First-principles data

Crystal  Case  Method  Remark  Result
clean Co(0001)  ordered monolayer of the carboxylic acid C5H10O2 (R-COOH → RCOO* + ½ H2, R = butyl), molecules packed at 4.76 per nm², 1 to a cell  r²SCAN+rVV10 on rev-vdW-DF2 geometries  this kind of calculation missed its lab check; such changes were mostly too negative  work function change upon coating -1.66 eV
[ZrF(OH)3(H2O)2] dissolved in water  S = 0 state in a distorted octahedral environment  ωB97M-V/SMD//B3LYP-D4 with no outer waters  -  IAO charge on Zr 1.74 e; intrinsic atomic orbital (IAO) partial charge of the F ligand -0.59 e; mean net charge per inner-sphere water molecule in the intrinsic atomic orbital basis 0.16 e; average intrinsic atomic orbital (IAO) charge per OH ligand -0.49 e; IAO charge on the most positive H 0.436 e
pseudomorphic Rh on Ag(110)  -  rev-vdW-DF2  the same calculation in r2SCAN+rVV10 missed its lab check on wetting  differential formation energy per atom of monolayer 1, unstrained bulk metal reference (wetting if negative) 1.55 eV; formation energy per atom of monolayer 2 relative to the unstrained bulk metal 0.09 eV; formation energy per atom of monolayer 3 relative to the unstrained bulk metal 0.41 eV; energy per unit area to cover the bare substrate with one monolayer taken from the bulk metal 2.08 J/m²; binding energy per atom of the first monolayer relative to free atoms (positive = bound) 4.56 eV; burial energy per atom of the first monolayer, below the substrate's top layer -0.56 eV
an adlayer of Cp on Al/Rh-terminated RhAl(110)  1.77 nm² cell  RPBE//rev-vdW-DF2  not checked against measurements  average formation energy per adsorbate with respect to CH4 and H2 gases, 0.6 adsorbates/nm² 6.60 eV; average formation energy per adsorbate with respect to CH4 and H2 gases, 1.1 adsorbates/nm² 6.62 eV; average formation energy per adsorbate with respect to CH4 and H2 gases, 1.7 adsorbates/nm² 6.68 eV; average formation energy per adsorbate with respect to CH4 and H2 gases, 2.3 adsorbates/nm² 6.74 eV; average formation energy per adsorbate with respect to CH4 and H2 gases, 2.8 adsorbates/nm² 6.96 eV; average formation energy per adsorbate with respect to CH4 and H2 gases, 3.4 adsorbates/nm² 7.08 eV
gas-phase dissociative electron attachment e⁻ + SiF(NMe2) → SiF⁻ + NMe2  -  CCSD(T)//ωB97X-D3(BJ)  not checked against measurements  0 K thermochemical threshold energy 3.39 eV
third intermediate in the aqueous cleavage of the Si-N bond of Si(OH)3-NHSiF3 (a cluster model of silicon nitride) by HF with H3O⁺  3 further explicit waters, etchant at 1 mol/L, its parts already together, associative path; at this point: adduct  B3LYP-D4/C-PCM  -  interatomic distance r(Si-N) for the bond to the departing group 2.044 Å; d(Si–F) of the new bond 1.622 Å; ∠(new ligand–central atom–leaving group) 87 degrees
gaseous InMe(NEtMe)⁻  singlet, anion of: (ethylmethylamido)(methyl)indium  ωB97X-D3(BJ)  -  zero-point energy 3.878 eV
the reaction Si(CH3)3(OC(CF3)(CHC(CF3)(O)))* → Si(CH3)2(OC(CF3)(CHC(CF3)(O)))* + CH3* on Ru(0001)  -  harmonic transition-state theory on rev-vdW-DF2  this method missed its lab check on barriers  log10 of the forward rate constant in s⁻¹ at 200 °C 3.6; log10 of the forward rate constant in s⁻¹ at 300 °C 5.1; log10 of the forward rate constant in s⁻¹ at 400 °C 6.2; log10 of the reverse rate coefficient in s⁻¹ per surface site at 300 °C, for unit coverages of the reacting species -0.1; reactive sticking coefficient at 300 °C (log10) 0.0
amorphous InGaZnO4  O atom (bonded to 1 Ga and 2 Zn at 1.82 to 1.97 Å), defect-free, quenched sample 2  r²SCAN with semicore states  such values missed their lab check; a learned potential made the glass  oxygen-17 quadrupolar coupling C_Q 4.02 MHz
gas-phase reaction TiEt(NMe2)3 → Ti(NMe2)3 + Et  -  a collision-limit estimate on r²SCAN-D4//PBE0-D3(BJ)  not checked against measurements  maximum possible log10 k∞ at 200 °C, k∞ in s⁻¹ -7.1; maximum possible log10 k∞ at 300 °C, k∞ in s⁻¹ -2.5; maximum possible log10 k∞ at 400 °C, k∞ in s⁻¹ 0.8
gas-phase dissociative ionization e⁻ + Rh(EtCp)2 → Rh(EtCp)⁺ + EtCp + 2 e⁻  -  r²SCAN-D4//ωB97X-D3(BJ)  not checked against measurements  0 K thermochemical threshold energy 10.04 eV
surface reaction CH3NC(CH3)NCH_ads → CH3NC(CH3)N_ads + CH_ads on RuAl(100), Al termination  -  harmonic transition-state theory on r²SCAN+rVV10//rev-vdW-DF2  the same calculation in rev-vdW-DF2 missed its lab check on barriers; the program warned about an electronic state  log10 of the reverse rate coefficient in s⁻¹ per surface site at 300 °C, for unit coverages of the reacting species 1.4